DFT results

Formula & Space group & Theory & Remark & E$_f$ [eV/atom] & expt. \\
\hline
orthorhombic Zn$_2$SnPbAs$_2$Sb$_2$ & #40 & r2SCAN & - & -0.10 & - \\
trigonal Zr$_6$Ge$_2$N & #162 & HSE06 & - & -0.58 & - \\
orthorhombic Nb$_6$Mo$_5$Co & #71 & SOGGA11 & - & -0.13 & - \\
BaSrGa4O8 & P1 & MACE-MPA-0 (machine-learned potential) & - & -2.37 & - \\
Li4CuBr5 & R3m & AM05 & doubtful: it includes the strain energy of another functional's geometry & -1.32 & - \\
La4Pd3Li & Pmm2 & vdW-DF-cx & doubtful: it includes the strain energy of another functional's geometry & -0.51 & - \\
K5AuBi2 & R-3m & rev-vdW-DF2 & doubtful: it includes the strain energy of another functional's geometry & -0.44 & - \\
V2C & P-3m1 & OFR2 & - & -0.58 & V2C (phase not stated): formation enthalpy = -147.28 kJ/mol (298 K) \\
AuAlSe2 & I-42d & r2SCAN & doubtful: it includes the strain energy of another functional's geometry & -0.56 & - \\
La3AgO6 & P2/m & r2SCAN & - & -2.93 & - \\
RuZrVN2 & R3m & RPA@PBEsol & doubtful: it includes the strain energy of another functional's geometry & -0.70 & - \\
orthorhombic AgCuHgSnSe$_4$ & #39 & SevenNet-0 (machine-learned potential) & - & -0.23 & - \\